Simulation summary

Task: estimate the r²SCAN result for Ni substituting for Si at the coherent interface of C54 TiSi2(001) with O-terminated α-quartz SiO2(0001) (one solute atom per 0.59 nm², matched at 1:1 surface cells, rotated by 0.1°, SiO2 strained by -2.9% and -3.4%, with a the shortest axis and c the longest) (remark: this method missed its lab check; an idealized interface, with no sites tried inside the SiO2; the host has moments that may be an artifact; the conductor would break within itself first; the fracture surfaces are metastable; the bare oxygen-rich face may have a lower form).
Answer: Rice-Wang change in work of separation per solute atom, solute on the TiSi₂ fracture surface (negative if embrittling) -0.19 eV and solute effect on work of separation, ΔW_sep per unit area, solute on the TiSi₂ cleavage surface -0.05 J/m^2

Task: estimate the RPBE result for Co on the Al site at the coincidence interface between NiAl(110) and Ta-terminated TaN(0001) in the WC structure (one solute atom per 1.51 nm², with TaN strained 1.5% and -0.6% to fit a 13:20 surface-cell match at 16.1° rotation) (remark: the same calculation in r2SCAN missed its lab check; an idealized interface, with no sites tried inside the TaN; the conductor would break within itself first).
Answer: Rice-Wang change in work of separation per solute atom, solute on the NiAl fracture surface (negative if embrittling) 0.91 eV